{"compound": "YRuZn2", "space_group": "I4/mmm", "method": "DFT-PBEsol", "volume [Å³/atom]": 16.3}